[r²SCAN+rVV10] Q³ α-cristobalite SiO₂(101) surface (4.9 SiOH nm⁻²), band of the O-C stretch of CH3 bonded to O (the 2nd highest in wavenumber of 3 such; one mode per cell) at the reacting site before the step O-Hf(OMe)3* + H2S → O-Hf(OMe)2(SH)* + MeOH (earlier: Hf(OMe)4 monomer binds at O-H and loses OMe as MeOH), simulation cell of 1.6 nm² (remark: not checked against measurements): IR intensity per cell from the dynamic dipole normal to the surface = 50 km/mol